O vacancy near the o-Hf0.5Zr0.5O2(100)/a-SiO2 interface, 1.8 Å deep in the o-phase Hf0.5Zr0.5O2, relative to interface 2
functional: r²SCAN
remark: one site in one model; shallow levels aren't counted
preferred charge state with E_F at the top of the valence band of orthorhombic Hf0.5Zr0.5O2: 2 e
preferred charge state with E_F at the bottom of the conduction band of orthorhombic Hf0.5Zr0.5O2: -2 e

an O vacancy with added Cl near the interface of orthorhombic Hf0.5Zr0.5O2(100) on amorphous Al2O3, 0.0 Å into the amorphous Al2O3 from interface 1
functional: r²SCAN
remark: one site in one model; shallow levels aren't counted
preferred charge state with E_F at the top of the valence band of orthorhombic Hf0.5Zr0.5O2: 2 e
preferred charge state with E_F at the bottom of the conduction band of orthorhombic Hf0.5Zr0.5O2: -1 e